Simulation summary

a-InGaZnO (In:Ga:Zn = 1:1:2), O atom (bonded to 4 Zn; 2.50 Å from the defect) at an O vacancy (charge +2; the missing O was bonded to 1 In and 3 Zn; nearest metals In at 2.1 Å, Zn at 2.3 Å, Zn at 2.5 Å, Zn at 2.8 Å and Ga at 3.4 Å) by r2SCAN (remark: such values missed their lab check; a learned potential made the glass) => ¹⁷O quadrupole coupling C_Q (eQV_zz/h) 1.85 MHz, ηQ 0.70
amorphous InGaZnO4 with a low mass density of 5.24 g cm⁻³, O atom (bonded to 1 In and 2 Ga; 2.92 Å from the defect) at an O vacancy holding one H (charge -1; as H on metal; the missing O was bonded to 2 Ga and 1 Zn; nearest metals Ga at 1.4 Å, Ga at 1.4 Å, Zn at 1.9 Å, Ga at 3.8 Å and In at 3.8 Å) by LAK on r2SCAN geometries (remark: such values missed their lab check; a learned potential made the glass; metals trap two of the electrons, and in HSE06 such forms are almost never as stable as charge +1) => ¹⁷O quadrupole coupling C_Q (eQV_zz/h) 5.44 MHz
a-InGaZnO (In:Ga:Zn = 4:2:3), O atom (bonded to 3 In and 1 Ga; 2.78 Å from the defect) at an O vacancy holding one H (charge -1; as H on metal; the missing O was bonded to 2 In and 1 Ga; nearest metals Ga at 1.7 Å, In at 2.1 Å, Zn at 2.7 Å, In at 3.4 Å and Zn at 3.5 Å) by r2SCAN (remark: such values missed their lab check; a learned potential made the glass; it may ionize in a larger cell; metals trap two of the electrons, and in HSE06 such forms are almost never as stable as charge +1; includes a lasting rearrangement of the glass) => ¹⁷O quadrupole coupling C_Q (eQV_zz/h) -2.17 MHz, ηQ 0.64
a-InGaZnO (In:Ga:Zn = 2:1:2), O atom (bonded to 1 In and 3 Zn; 2.58 Å from the defect) at interstitial H (charge -1; as H on metal; nearest metals Zn at 1.5 Å, Zn at 1.9 Å, Zn at 2.3 Å, In at 2.7 Å and Zn at 3.3 Å) by r2SCAN (remark: such values missed their lab check; a learned potential made the glass; usually not the lowest form at this charge; includes a lasting rearrangement of the glass) => ¹⁷O quadrupole coupling C_Q (eQV_zz/h) -2.96 MHz, ηQ 0.52
a-InGaZnO (In:Ga:Zn = 1:3:6), O atom (bonded to 1 In, 1 Ga and 2 Zn; 3.43 Å from the defect) at interstitial H (charge -1; as a hydroxyl; nearest metals Zn at 2.4 Å, Zn at 2.4 Å, Zn at 2.6 Å, Zn at 2.7 Å and In at 2.7 Å) by LAK on r2SCAN geometries (remark: such values missed their lab check; a learned potential made the glass; it may ionize in a larger cell; metals trap two of the electrons, and in HSE06 such forms are almost never as stable as charge +1) => ¹⁷O quadrupole coupling C_Q (eQV_zz/h) -1.93 MHz
amorphous In-Ga-Zn oxide (In:Ga:Zn = 5:1:6), O atom (bonded to 1 In and 3 Zn at 1.93 to 2.24 Å), defect-free, quenched sample 3 by r2SCAN with semicore states (remark: such values missed their lab check; a learned potential made the glass) => ¹⁷O quadrupole coupling C_Q (eQV_zz/h) -2.02 MHz
a-InGaZnO (In:Ga:Zn = 1:2:1), O atom (bonded to 2 In, 1 Ga and 1 Zn; 3.27 Å from the defect) at interstitial H (charge -1; as a hydroxyl; nearest metals Zn at 2.4 Å, Ga at 2.5 Å, Zn at 2.6 Å, Ga at 2.7 Å and Zn at 2.7 Å) by HSE06 on r2SCAN geometries (remark: such values missed their lab check; a learned potential made the glass; it may ionize in a larger cell; metals trap two of the electrons, and in HSE06 such forms are almost never as stable as charge +1; the sign means little, as η is near 1) => ¹⁷O quadrupole coupling C_Q (eQV_zz/h) 2.97 MHz
a-InGaZnO (In:Ga:Zn = 10:1:1), O atom (bonded to 2 In and 1 Ga at 1.92 to 2.11 Å), non-defective cell, melt-quench realization 2 by r2SCAN with semicore states (remark: such values missed their lab check; a learned potential made the glass) => ¹⁷O quadrupole coupling C_Q (eQV_zz/h) 3.33 MHz
a-InGaZnO (In:Ga:Zn = 5:1:3), O atom (bonded to 1 In, 1 Ga and 2 Zn; 3.58 Å from the defect) at an O vacancy (charge 0; the missing O was bonded to 1 Ga and 2 Zn; nearest metals Ga at 1.6 Å, Zn at 1.7 Å, Zn at 1.8 Å, In at 3.0 Å and Ga at 3.4 Å) by r2SCAN (remark: such values missed their lab check; a learned potential made the glass) => ¹⁷O quadrupole coupling C_Q (eQV_zz/h) -4.25 MHz, ηQ 0.68
amorphous indium zinc oxide with an atomic In:Zn ratio of 1:1, O atom (bonded to 2 In and 2 Zn at 2.03 to 2.21 Å), non-defective cell, melt-quench realization 1 by HSE06 on r2SCAN geometries (remark: such values missed their lab check; a learned potential made the glass) => ¹⁷O quadrupole coupling C_Q (eQV_zz/h) 2.36 MHz
amorphous In-Ga-Zn oxide (In:Ga:Zn = 3:1:1), O atom (bonded to 4 In; to 3 In without the defect; 3.36 Å from the defect) at interstitial H (charge -1; as a hydroxyl; nearest metals In at 2.7 Å, In at 2.8 Å, In at 2.9 Å, Ga at 2.9 Å and Zn at 3.1 Å) by HSE06 on r2SCAN geometries (remark: such values missed their lab check; a learned potential made the glass; it may ionize in a larger cell; metals trap two of the electrons, and in HSE06 such forms are almost never as stable as charge +1; includes a lasting rearrangement of the glass) => ¹⁷O quadrupole coupling C_Q (eQV_zz/h) -2.19 MHz
a-InGaZnO (In:Ga:Zn = 2:2:1), O atom (bonded to 1 In and 2 Ga; 2.54 Å from the defect) at interstitial H (charge -1; as a hydroxyl; nearest metals In at 2.6 Å, In at 2.6 Å, In at 2.8 Å, Zn at 3.1 Å and In at 3.2 Å) by r2SCAN (remark: such values missed their lab check; a learned potential made the glass; metals trap two of the electrons, and in HSE06 such forms are almost never as stable as charge +1; includes a lasting rearrangement of the glass) => ¹⁷O quadrupole coupling C_Q (eQV_zz/h) 4.93 MHz, ηQ 0.47
amorphous In-Ga-Zn oxide (In:Ga:Zn = 1:1:4), O atom (bonded to 1 In and 3 Zn at 1.92 to 2.15 Å), defect-free, quenched sample 2 by HSE06 on r2SCAN geometries (remark: such values missed their lab check; a learned potential made the glass) => ¹⁷O quadrupole coupling C_Q (eQV_zz/h) -3.56 MHz
amorphous gallium zinc oxide with an atomic Ga:Zn ratio of 2:1, O atom (bonded to 1 Ga and 2 Zn at 1.81 to 1.94 Å), non-defective cell, melt-quench realization 1 by r2SCAN (remark: such values missed their lab check; a learned potential made the glass) => ¹⁷O quadrupole coupling C_Q (eQV_zz/h) 5.13 MHz, ηQ 0.76
amorphous indium gallium oxide with an atomic In:Ga ratio of 3:1, O atom (bonded to 4 In at 2.08 to 2.42 Å), non-defective cell, melt-quench realization 3 by LAK on r2SCAN geometries (remark: such values missed their lab check; a learned potential made the glass) => ¹⁷O quadrupole coupling C_Q (eQV_zz/h) -2.97 MHz
a-InGaZnO (In:Ga:Zn = 2:1:3), O atom (neighbours Ga at 1.79 Å (which has 4 O), In at 2.13 Å (5 O), In at 2.17 Å (4 O); 2.68 Å from the defect) at an O vacancy (charge 0; the missing O was bonded to 1 In, 2 Ga and 1 Zn; nearest metals Ga at 1.5 Å, In at 1.9 Å, Zn at 2.0 Å, Ga at 2.4 Å and In at 3.2 Å) by HSE06 on r2SCAN geometries (remark: such values missed their lab check; a learned potential made the glass) => ¹⁷O quadrupole coupling C_Q (eQV_zz/h) 5.27 MHz, ηQ 0.64
a-InGaZnO (In:Ga:Zn = 1:3:2), O atom (bonded to 2 In and 1 Ga; 3.43 Å from the defect) at an O vacancy holding two H (charge +2; as one H on metal and a hydroxyl; the missing O was bonded to 2 Ga and 1 Zn; nearest metals Ga at 1.7 Å, Zn at 1.9 Å, Ga at 2.5 Å, Ga at 3.1 Å and In at 3.5 Å) by HSE06 on r2SCAN geometries (remark: such values missed their lab check; a learned potential made the glass) => ¹⁷O quadrupole coupling C_Q (eQV_zz/h) 5.69 MHz
amorphous indium zinc oxide with an atomic In:Zn ratio of 1:5, O atom (bonded to 1 In and 3 Zn; 3.92 Å from the defect) at interstitial H (charge -1; as H on metal; nearest metals Zn at 1.6 Å, Zn at 1.9 Å, Zn at 2.4 Å, Zn at 2.4 Å and Zn at 2.9 Å) by r2SCAN (remark: such values missed their lab check; a learned potential made the glass; usually not the lowest form at this charge; the sign means little, as η is near 1) => ¹⁷O quadrupole coupling C_Q (eQV_zz/h) 1.35 MHz, ηQ 0.97
a-InGaZnO (In:Ga:Zn = 2:1:1), O atom (bonded to 3 In and 1 Zn; 2.85 Å from the defect) at an O vacancy holding one H (charge +1; as H on metal; the missing O was bonded to 3 In and 1 Zn; nearest metals In at 1.9 Å, In at 2.2 Å, In at 2.3 Å, Ga at 3.5 Å and Zn at 3.5 Å) by r2SCAN (remark: such values missed their lab check; a learned potential made the glass; includes a lasting rearrangement of the glass) => ¹⁷O quadrupole coupling C_Q (eQV_zz/h) -2.52 MHz, ηQ 0.55
amorphous indium gallium oxide with an atomic In:Ga ratio of 1:1, O atom (bonded to 1 In and 2 Ga at 1.89 to 2.21 Å), non-defective cell, melt-quench realization 3 by LAK on r2SCAN geometries (remark: such values missed their lab check; a learned potential made the glass) => ¹⁷O quadrupole coupling C_Q (eQV_zz/h) 2.76 MHz
amorphous In-Ga oxide (In:Ga = 1:2), O atom (bonded to 2 In and 2 Ga at 1.93 to 2.26 Å), defect-free, quenched sample 2 by r2SCAN with semicore states (remark: such values missed their lab check; a learned potential made the glass) => ¹⁷O quadrupole coupling C_Q (eQV_zz/h) 2.17 MHz
amorphous gallium zinc oxide with an atomic Ga:Zn ratio of 1:2, O atom (bonded to 1 Ga and 2 Zn; 3.03 Å from the defect) at an O vacancy (charge 0; the missing O was bonded to 2 Ga and 2 Zn; nearest metals Ga at 1.6 Å, Ga at 1.7 Å, Zn at 2.6 Å, Zn at 2.8 Å and Zn at 3.3 Å) by LAK on r2SCAN geometries (remark: such values missed their lab check; a learned potential made the glass; includes a lasting rearrangement of the glass) => ¹⁷O quadrupole coupling C_Q (eQV_zz/h) 4.28 MHz
amorphous indium gallium oxide with an atomic In:Ga ratio of 1:5, O atom (bonded to 1 In and 2 Ga; 3.34 Å from the defect) at an O vacancy (charge +2; the missing O was bonded to 3 Ga; nearest metals Ga at 2.1 Å, Ga at 2.6 Å, Ga at 2.7 Å, Ga at 3.1 Å and Ga at 3.4 Å) by HSE06 on r2SCAN geometries (remark: such values missed their lab check; a learned potential made the glass; includes a lasting rearrangement of the glass) => ¹⁷O quadrupole coupling C_Q (eQV_zz/h) 5.00 MHz
amorphous In-Ga-Zn oxide (In:Ga:Zn = 4:1:1), O atom (bonded to 4 In at 2.15 to 2.18 Å), defect-free, quenched sample 4 by HSE06 on r2SCAN geometries (remark: such values missed their lab check; a learned potential made the glass) => ¹⁷O quadrupole coupling C_Q (eQV_zz/h) 2.63 MHz